Calculated properties

Q: What does r²SCAN give for BeCd3SeTe3 in Cm?
A: The E_form is -0.5 eV/atom.

In experiments on AgF2 (orthorhombic, Pbca), the density is 5.942 g/cm³.
Task: estimate the r2SCAN+D3(BJ) result for AgF2 in Cmce.
Answer: lattice parameter a 5.682 Å, unit-cell parameter b 5.621 Å, length of lattice vector c 5.193 Å, mass density 5.840 g/cc, mean NN distance 2.082 Å and distance from silver to the closest atom in its first coordination shell 2.082 Å